{"compound": "an O vacancy with added N near the interface of amorphous SiO2 on amorphous InGaZnO4", "system": "5.6 Å into the amorphous SiO2 from interface 1", "method": "r2SCAN", "remark": "one site in one model; a lower state of another sort isn't counted; not checked against measurements", "binding energy E_b referenced to an isolated N atom, positive for a bound state, with the defect charge unchanged at +2 [eV]": 0.69, "dissociation energy for release of a free N atom, E_F = E_VBM of a-InGaZnO₄ [eV]": 0.69, "E_bind of N (isolated-atom reference, positive = stable against loss of the atom), E_F at mid-gap of amorphous InGaZnO₄ [eV]": 1.43, "binding energy of N relative to a free N atom (positive if bound), Fermi level at the CBM of amorphous InGaZnO₄ [eV]": 2.94}
{"compound": "S vacancy with added N near the interface of amorphous SiO₂ on monolayer MoS₂", "system": "1.5 Å into the monolayer MoS2 from interface 1", "method": "HSE06+D3(BJ)", "remark": "one site in one model; not checked against measurements", "binding energy E_b referenced to an isolated N atom, positive for a bound state, with the defect charge unchanged at +1 [eV]": 6.00, "binding energy E_b referenced to an isolated N atom, positive for a bound state, with the defect charge unchanged at 0 [eV]": 5.86, "binding energy of N relative to the free atom (positive = bound), Fermi energy at the valence band edge of monolayer MoS₂ [eV]": 5.95, "E_b relative to an isolated N atom (positive if bound), E_F at midgap of monolayer MoS₂ [eV]": 6.11}
{"compound": "missing O atom with added N near the SiO₂/Si(001) interface (model 3)", "system": "1.8 Å into the amorphous SiO2 from interface 1", "method": "HISS", "remark": "one site in one model; includes a wider rearrangement of the stack; its depth differs with its charge; not checked against measurements", "E_b vs. free N atom (E_F = E_V of Si, positive if bound) [eV]": 7.23}
{"compound": "O-vacancy–N complex near the interface of non-crystalline Al₂O₃ on ZnO(112̄0)", "system": "0.5 Å into the ZnO from interface 1", "method": "r2SCAN", "remark": "one site in one model; not checked against measurements", "binding energy E_b referenced to an isolated N atom, positive for a bound state, with the defect charge unchanged at +1 [eV]": 3.56, "binding energy E_b referenced to an isolated N atom, positive for a bound state, with the defect charge unchanged at 0 [eV]": 4.72, "binding energy with respect to free atomic nitrogen (positive if favorable) for a Fermi level at the ZnO valence band edge [eV]": 2.42, "energy released on binding a free N atom with the Fermi level in the middle of the ZnO band gap [eV]": 4.00, "nitrogen binding energy referenced to the isolated atom in the n-type limit (Fermi energy at the CBM of ZnO, positive if favorable) [eV]": 5.69}